Calculated properties

- Ru3CoAl4, (100) film, about 8 Å thick ({110} on the underlying cubic axes): HSE density of states N(E) averaged over approximately E<sub>F</sub> ± 0.2 eV 0.374 states/eV per atom
- In4S3Se3 (Pm): r²SCAN+D3(BJ)-ATM+SOC directional harmonic mean hole mass ⟨1/m<sub>h</sub>*⟩⁻¹ 0.659 m0
- CaY2Zn2, (100) film, about 12 Å thick (on the ordered crystal's own axes), with Sc for the outermost Y: vdW-DF-C09 WF 2.47 eV
- titanium bismuth selenide TiBiSe<sub>2</sub> (P-6m2), (11-20) surface plane, film thickness 5.2 Å: GGA-PBEsol theoretical bandgap energy 0.00 eV
- calcium lanthanum palladium arsenide CaLaPd<sub>2</sub>As<sub>2</sub> (P-3m1), (11-20) surface plane, film thickness 8.6 Å: HSE WF 4.28 eV
- Bi2Pd (Fm-3m), (110) surface, 14.3 Å film: r²SCAN average distance from each atom to its closest neighbor 2.876 Å, height difference between the highest and lowest nuclei in the film 12.08 Å, separation of the closest pair of atoms 2.785 Å
- niobium tungsten silicide NbW<sub>3</sub>Si<sub>8</sub> (P4/mmm), neutral silicon vacancy (site 4 of 4), supercell size: 48 atoms, reference: pure elements: r²SCAN formation energy E<sub>f</sub> 2.81 eV
- tantalum vanadium carbide Ta<sub>2</sub>V<sub>2</sub>C<sub>3</sub> (P-1), hafnium-for-tantalum substitution, 1 of 10 replaced: r²SCAN substitution energy -0.56 eV
- orthorhombic RuB<sub>2</sub>(110) surface, film thickness 4.9 Å: MS0 WF 5.21 eV
- Co<sub>3</sub>IrAl<sub>2</sub>Ga<sub>2</sub> intermetallic (Pmmm): LDA (remark: doubtful: it includes the strain energy of another functional's geometry) ΔE<sub>mix</sub> vs. Pmmm Co<sub>3</sub>IrAl<sub>4</sub> and Pmmm Co<sub>3</sub>IrGa<sub>4</sub> 1.303 meV/atom
- In3AlN4 (P3m1), Zn substituting for In (site 1 of 6), 1 in 18: r²SCAN a-axis length 3.417 Å, lattice parameter c 22.32 Å, mean distance between the dopant and its 4 nearest neighbours 2.023 Å, ΔV/V (per-atom volumes) -1.191 %
- GaAlBAs3 (Cm), (010) surface, 9.4 Å film: r²SCAN+rVV10 ionization energy 5.31 eV
- tolbachite (CuCl<sub>2</sub>), two-dimensional crystal, thickness of 3 layers: r²SCAN+D3(BJ) average distance from each atom to its closest neighbor 2.277 Å, vertical distance between the top and bottom atoms 14.20 Å, average interlayer spacing 5.733 Å
- L12 CrPt<sub>3</sub> (Pm-3m), palladium-for-platinum substitution, 1 of 24 replaced: r²SCAN density of states N(E) averaged over approximately E<sub>F</sub> ± 0.4 eV 1.112 states/eV per atom, degree of spin polarisation around E<sub>F</sub> 48.58 %, net μ<sub>spin</sub> per cell 23.57 Bohr magnetons, largest single-site spin moment (m<sub>max</sub>) 3.152 Bohr magnetons
- ScNi2Cu4 (I4/mmm), (101) surface, 3.7 Å film: GGA-PBEsol density of states N(E) averaged over approximately E<sub>F</sub> ± 0.2 eV 0.610 states/eV per atom
- Cd1 Cu2 Se3 Si1 Te1 (Cm): HSEsol theoretical bandgap energy 1.31 eV